DFT results

* 4H-SiC [P6$_3$mc, no. 186], vanadium on the silicon site complexed with boron on the carbon site, 4H polytype, charge 0, on the C site with 4 Si at 1.89 Å and the Si site with 4 C at 1.88 to 1.89 Å, atom: V with 1 B at 1.94 Å and 3 C at 1.94 Å, part of the defect: PBEsol ΔSCF on r2SCAN geometries (remark: such values missed their lab check, which had only other elements; less sure, as charge may have moved towards the hole) core-level shift of the V 2p binding energy, referenced to vanadium (V) substituting for Si in charge state +1 -1.05 eV